DFT results

Formula & Space group & Theory & Result \\
\hline
Ca$_{5}$O$_{12}$P$_{2}$Si & P2$_{1}$2$_{1}$2$_{1}$, no. 19 & r2SCAN & mean Bader charge (Ca) 1.64 e; mean Bader charge (Si) 3.30 e; mean Bader charge (P) 3.86 e; mean Bader charge (O) -1.60 e \\
Sc3ZrCu2 & P4/mmm & r2SCAN & quadrupole coupling size (Cu) 2.93 MHz; highest NQR line (Cu) 1.47 MHz \\